amorphous indium-gallium oxide (1:2 In:Ga), Ga atom (bonded to 4 O; 3.18 Å from the defect) at an O vacancy holding one H (charge -1; as H on metal; the missing O was bonded to 1 In and 2 Ga; nearest metals Ga at 1.6 Å, In at 1.7 Å, Ga at 2.1 Å, Ga at 3.2 Å and Ga at 3.8 Å) / r2SCAN (remark: not checked against measurements; a learned potential made the glass; metals trap two of the electrons, and in HSE06 such forms are almost never as stable as charge +1; without the cell's charged background, about 0.2 eV higher per unit of positive charge; with the core hole its sign may differ) / initial-state contribution to the Ga 1s binding energy shift from the average over Ga atoms in the defect-free film -0.06 eV / initial-state ΔBE(Ga 1s) vs. the same atom without the defect -0.26 eV
amorphous In-Ga-Zn oxide (In:Ga:Zn = 2:1:1), Ga atom (bonded to 4 O; 3.14 Å from the defect) at interstitial H (charge -1; as a hydroxyl; nearest metals Ga at 2.4 Å, In at 2.5 Å, Ga at 2.7 Å, Zn at 2.7 Å and In at 2.7 Å) / r2SCAN (remark: not checked against measurements; a learned potential made the glass; metals trap two of the electrons, and in HSE06 such forms are almost never as stable as charge +1; includes a lasting rearrangement of the glass; without the cell's charged background, about 0.2 eV higher per unit of positive charge; with the core hole its sign may differ) / initial-state contribution to the Ga 1s binding energy shift from the average over Ga atoms in the defect-free film -0.32 eV / initial-state ΔBE(Ga 1s) vs. the same atom without the defect -0.12 eV
amorphous Ga-Zn oxide (Ga:Zn = 5:1), Ga atom (bonded to 4 O; 2.47 Å from the defect) at interstitial H (charge -1; as a hydroxyl; nearest metals Ga at 2.5 Å, Zn at 2.5 Å, Ga at 2.6 Å, Ga at 2.7 Å and Ga at 2.9 Å) / r2SCAN (remark: not checked against measurements; a learned potential made the glass; metals trap two of the electrons; without the cell's charged background, about 0.2 eV higher per unit of positive charge; with the core hole its sign may differ) / initial-state contribution to the Ga 1s binding energy shift from the average over Ga atoms in the defect-free film -0.21 eV / initial-state ΔBE(Ga 1s) vs. the same atom without the defect 0.09 eV
amorphous indium gallium zinc oxide with an atomic ratio of In:Ga:Zn = 1:3:6, Ga atom (bonded to 4 O; 3.16 Å from the defect) at interstitial H (charge -1; as H on metal; nearest metals In at 1.8 Å, Zn at 1.9 Å, Zn at 2.5 Å, Zn at 3.0 Å and Zn at 3.0 Å) / r2SCAN (remark: not checked against measurements; a learned potential made the glass; usually not the lowest form at this charge; without the cell's charged background, about 0.2 eV higher per unit of positive charge; with the core hole its sign may differ) / initial-state contribution to the Ga 1s binding energy shift from the average over Ga atoms in the defect-free film -0.17 eV / initial-state ΔBE(Ga 1s) vs. the same atom without the defect -0.08 eV
amorphous Ga₂O₃ (a-Ga₂O₃), Ga atom (bonded to 4 O; 3.74 Å from the defect) at an O vacancy (charge 0; the missing O was bonded to 3 Ga; nearest metals Ga at 1.6 Å, Ga at 1.6 Å, Ga at 2.7 Å, Ga at 3.1 Å and Ga at 3.6 Å) / r2SCAN (remark: not checked against measurements; a learned potential made the glass; with the core hole its sign may differ) / initial-state contribution to the Ga 1s binding energy shift from the average over Ga atoms in the defect-free film 0.63 eV / initial-state ΔBE(Ga 1s) vs. the same atom without the defect 0.08 eV
amorphous Ga-Zn oxide (Ga:Zn = 1:1), Ga atom (bonded to 4 O; 2.71 Å from the defect) at an O vacancy holding one H (charge -1; as H on metal; the missing O was bonded to 2 Ga and 1 Zn; nearest metals Ga at 1.2 Å, Ga at 1.8 Å, Zn at 2.1 Å, Ga at 3.4 Å and Ga at 3.7 Å) / r2SCAN (remark: not checked against measurements; a learned potential made the glass; metals trap two of the electrons; without the cell's charged background, about 0.2 eV higher per unit of positive charge; with the core hole its sign may differ) / initial-state contribution to the Ga 1s binding energy shift from the average over Ga atoms in the defect-free film 0.26 eV / initial-state ΔBE(Ga 1s) vs. the same atom without the defect -0.26 eV
amorphous gallium-zinc oxide (2:1 Ga:Zn), Ga atom (bonded to 4 O; 3.42 Å from the defect) at an O vacancy with one H 2.8 Å away (charge -1; as H on metal; the missing O was bonded to 2 Ga and 1 Zn; the metals nearest to the vacant site are Ga at 1.5 Å, Ga at 1.5 Å, Zn at 2.6 Å, Ga at 3.5 Å and Zn at 3.5 Å) / r2SCAN (remark: not checked against measurements; a learned potential made the glass; metals trap two of the electrons; without the cell's charged background, about 0.2 eV higher per unit of positive charge; with the core hole its sign may differ) / initial-state contribution to the Ga 1s binding energy shift from the average over Ga atoms in the defect-free film -0.46 eV / initial-state ΔBE(Ga 1s) vs. the same atom without the defect -0.08 eV
amorphous indium-gallium oxide (2:1 In:Ga), Ga atom (bonded to 5 O; 3.97 Å from the defect) at an O vacancy holding one H (charge +1; as H on metal; the missing O was bonded to 2 In and 2 Ga; nearest metals Ga at 1.8 Å, In at 2.2 Å, Ga at 2.3 Å, In at 2.4 Å and Ga at 3.4 Å) / r2SCAN (remark: not checked against measurements; a learned potential made the glass; the structure isn't a minimum in HSE06; without the cell's charged background, about 0.2 eV higher per unit of positive charge; with the core hole its sign may differ) / initial-state contribution to the Ga 1s binding energy shift from the average over Ga atoms in the defect-free film -0.17 eV / initial-state ΔBE(Ga 1s) vs. the same atom without the defect -0.04 eV